Ca$_{2}$RhZn$_{3}$, (10$\bar{1}$0) slab, about 9 Å thick (on the ordered crystal's own axes) by PBEsol => work function 2.68 eV